Calculated properties

Calculations on Hf on Al's site next to S on N's site in wurtzite AlN [P63mc] (charge 0, spin 1, about C3v symmetry, nucleus: Al with 3 N at 1.85 to 1.87 Å and 1 S at 2.19 Å, 3.76 Å from the atom with the most spin, mean of 3 alike) with r2SCAN on HSE06 geometries (remark: the isotropic part lacks core polarization) yield a ²⁷Al isotropic hyperfine coupling constant of 28.5 MHz and an axial part b of the aluminum-27 hyperfine interaction (A∥ = A_iso + 2b) of 2.11 MHz.
With DD-PBE0 on HSE06 geometries, we obtain for Mo on Al's site in α-Al2O3 [R-3c] (charge +1, spin 1, about C1 symmetry, nucleus: Al with 6 O at 1.85 to 1.97 Å, 3.27 Å from the atom with the most spin) (remark: the isotropic part lacks core polarization) a ²⁷Al isotropic hyperfine coupling constant of 6.25 MHz and an axial part b of the aluminum-27 hyperfine interaction (A∥ = A_iso + 2b) of 0.80 MHz.